Q: What does r2SCAN give for hexagonal B5Hf3Pb [P-6m2, No. 187]?
A: The D_calc is 11.65 g cm⁻³.

Q: What does r2SCAN give for rhombohedral Ba6N6OOs2 [R-3, No. 148]?
A: The D_calc is 6.62 g cm⁻³, the energy above the lowest-energy combination of other phases is -24 meV/atom, the atomisation energy per atom is 4.99 eV atom⁻¹ and the density of states at the Fermi level is 0.26 per eV per atom.

Q: What does r2SCAN give for orthorhombic HfRaSe3 [Pnma, No. 62] (elements: metals)?
A: The lowest antisite pair formation energy is 4.10 eV.

Q: What does HSE06 give for YAl(BO3)2 [R-3]?
A: The heat of formation is -3.04 eV atom⁻¹.